DFT results

MoNF (space group Pmma) | r2SCAN | shear modulus μ: 108 GPa | modulus of elasticity: 282 GPa
ZrNiPd2 (space group P63/mmc) | r2SCAN | shear modulus μ: 84 GPa | modulus of elasticity: 220 GPa
monoclinic Sr6Ti5O18 (space group P21/c, No. 14) | r2SCAN+U | shear modulus μ: 75 GPa | modulus of elasticity: 190 GPa
triclinic Cu6Ge5O18C (space group P1, No. 1) | r2SCAN+U | shear modulus μ: 27 GPa | modulus of elasticity: 71 GPa